Simulation summary

When the Sr2CaAu (010) surface [Pnma] (20.6 Å film) is calculated with HSE06, the electronic DOS in a window of about ±0.2 eV centered on the Fermi energy is 0.746 states/eV per atom.
We ran PBEsol on neutral antisite tantalum on the niobium sublattice in Ta4Nb2C3 [P31m] (27-atom cell) and found that its electronic DOS in a window of about ±0.4 eV centered on the Fermi energy is 0.326 states/eV per atom.
When an iridium-on-rhodium substitution in RhCo2Ni3Al6 [P4mm] (1 in 4) is calculated with PBEsol, the unit-cell parameter a is 2.867 angstrom, the length of lattice vector c is 17.29 angstrom, the doped-site bond distance d_avg, averaged over the 14 nearest neighbours is 2.714 angstrom and the volume change per atom is 0.120 %.
We ran BEEF-vdW on a bismuth-on-tantalum substitution in Ta2VO6 [P42/mnm] (1 in 8) (remark: not the ground state) and found that its net μ_spin per cell is 10 μ_B and its largest atomic spin magnetic moment is 2.181 μ_B.
When Cd substituting for Au in Ba2AuZn3 [Fmmm] (1 in 4) is calculated with r2SCAN+SOC, the ΔE_sub is 0.99 eV.
When the Ti2AgAl3 (11-20) surface [P3m1] (7.3 Å film) is calculated with PBEsol, the surface energy σ is 1.50 J/m2.
We ran HISS on Mg substituting for In in Ag6InAl [R-3] (1 in 4) and found that its electronic DOS in a window of about ±0.4 eV centered on the Fermi energy is 0.237 states/eV per atom.
When Ni2Cu4Al [R3m] is calculated with PET-OMat-S (machine-learned potential), the compression modulus is 147 GPa.
We ran r2SCAN on the stannite Cu2CdGeSe4 (100) surface [I-42m] (11.5 Å film) and found that its nearest-neighbor distance averaged over all atoms is 2.375 angstrom, its slab thickness between the outermost nuclei is 11.65 angstrom and its smallest interatomic separation is 2.251 angstrom.
We ran MS1 on neutral boron in an interstitial position in CaPd2P2 [P2/m] (30-atom cell, from the pure elements) (remark: doubtful: it includes the strain energy of another functional's geometry) and found that its formation energy is 2.12 eV.
We ran r2SCAN on the ZrTa5Mo6 (001) surface [Immm] (20.4 Å film) and found that its nearest-neighbor distance averaged over all atoms is 2.757 angstrom, its slab thickness between the outermost nuclei is 18.29 angstrom and its smallest interatomic separation is 2.700 angstrom.
We ran PBEsol on Zr4CrZn3 [P4/mmm] and found that its ΔEf is -0.18 eV/atom.
When the ReB2-type WB2 (10-10) surface [P63/mmc] (10.1 Å film) is calculated with WC (remark: doubtful: it includes the strain energy of another functional's geometry), the surface energy σ is 3.39 J/m2.
When CoRe2O8 [P-3] is calculated with LDA, the electronic DOS in a window of about ±0.4 eV centered on the Fermi energy is 0.320 states/eV per atom, the degree of spin polarisation around EF is -98.71 % and the largest atomic spin magnetic moment is 2.523 μ_B.
When TiRu5Si4 [P4/mmm] is calculated with PBEsol, the electronic DOS in a window of about ±0.2 eV centered on the Fermi energy is 0.233 states/eV per atom, the isotropic shear modulus μ (Hill approximation) is 113.1 GPa, the aggregate Young's modulus Y (VRH) is 297.4 GPa, the C11 is 487.5 GPa, the C12 is 139.7 GPa and the C13 is 169.8 GPa.
We ran SevenNet-l3i5 (machine-learned potential) on a neutral gallium monovacancy (next to 4 As) in Ga2B4As3Sb3 [P3m1] (36-atom cell, from the pure elements) and found that its formation energy is 0.95 eV.
When NbAu2Zn3 [P4/mmm] is calculated with r2SCAN, the unit-cell parameter a is 2.875 angstrom, the length of lattice vector c is 11.42 angstrom, the volumetric mass density is 12.02 g/cm3, the nearest-neighbor distance averaged over all atoms is 2.774 angstrom and the smallest interatomic separation is 2.760 angstrom.
When the ScAgGa (100) surface [Immm] (6.7 Å film) is calculated with r2SCAN+D3(BJ)-ATM, the E_vac − EF is 4.27 eV.
We ran LDA on the (10-10) surface of Ni2Zn2Ge [P-3m1] (10.2 Å film) and found that its E_vac − EF is 4.55 eV.
When a neutral Pb vacancy (site 3 of 4) in Pb7SeTe6 [I4/mmm] (28-atom cell) is calculated with r2SCAN, the calculated largest spacing between adjacent energy levels near the Fermi level is 0.515 eV and the calculated electronic gap between occupied and empty levels is 0.515 eV.
When a tellurium-on-polonium substitution in Ba2CuPoO6 [Fm-3m] (1 in 4) is calculated with MGGAC, the electronic DOS in a window of about ±0.4 eV centered on the Fermi energy is 0.264 states/eV per atom.
We ran r2SCAN on MgVRu2 [P4/mmm] and found that its average volume per atom is 14.1 Å3/atom.
We ran optB88-vdW on Ca2PtAu [P21/m] (remark: doubtful: it includes the strain energy of another functional's geometry) and found that its ΔEf is -0.97 eV/atom.
We ran r2SCAN on the Ir3Se2Te4 (110) surface [C2/m] (7.7 Å film) and found that its electronic DOS in a window of about ±0.2 eV centered on the Fermi energy is 0.499 states/eV per atom.
We ran HSE06 on the ZrCoZn (10-10) surface [P-62m] (11.7 Å film) and found that its E_vac − EF is 3.52 eV.
When a (001)-oriented slab of CaIn2Ir4Ge4 (about 13 Å thick (on the ordered crystal's own axes)) is calculated with vdW-DF3-opt1, the E_vac − EF is 5.04 eV.
We ran r2SCAN on a germanium-on-nickel substitution in tetrataenite (NiFe) (25% Ge) and found that its unit-cell parameter a is 2.500 angstrom, its length of lattice vector c is 3.702 angstrom, its doped-site bond distance d_avg, averaged over the 12 nearest neighbours is 2.540 angstrom and its volume change per atom is 3.675 %.
When Al3GaGe4O14 [P1] is calculated with TPSS (remark: doubtful: it includes the strain energy of another functional's geometry), the ΔEf is -2.12 eV/atom.
We ran HISS on the FrLiZnPo2 (100) surface [I-4m2] (4.6 Å film) and found that its electron affinity χ is 2.91 eV.
When HfZrCoSi2 [C2/m] is calculated with r2SCAN, the ΔEf is -0.88 eV/atom.
When SrMg2Pd [Cmcm] is calculated with r2SCAN+D3(BJ)-ATM+SOC, the electronic DOS in a window of about ±0.4 eV centered on the Fermi energy is 0.528 states/eV per atom.
We ran PBEsol on Cd substituting for In (6-fold site) in CaMg6In4 [P-6m2] (1 in 12) and found that its electronic DOS in a window of about ±0.4 eV centered on the Fermi energy is 0.365 states/eV per atom.